Computed values

1. NaCaBi (F4̄3m): MS0 CBM effective mass 0.13 m_0
2. Ag₂NbAsO₆ (P1̄): DFT (PBEsol) CBM effective mass 0.72 m_0
3. K₂HgSiS₃Se (Cm): r2SCAN+D3(BJ)-ATM CBM effective mass 0.26 m_0
4. Cu₂MgSiSeTe₃ (Cm): DFT (PBEsol) CBM effective mass 0.10 m_0
5. Ca₂GeSe₃ (P3̄m1): DFT (PBEsol) CBM effective mass 0.23 m_0
6. KBaSb (F4̄3m): SCAN CBM effective mass 0.24 m_0
7. RaSrBr4 (R-3m): r2SCAN+rVV10 CBM effective mass 0.32 m_0
8. K2CdGeSe4 (I-42m): PBEsol+D3 CBM effective mass 0.52 m_0
9. Cd₄S₂SeTe (I4̄2m): rSCAN CBM effective mass 0.11 m_0
10. Ba2Al3GaSe8 (Pm): DFT (r2SCAN) CBM effective mass 0.55 m_0
11. Ba₂CaTe₃ (P3̄m1): SCAN+rVV10 CBM effective mass 0.37 m_0
12. Tl₂AgIrCl₆ (P3̄m1): DFT (r2SCAN) CBM effective mass 1.06 m_0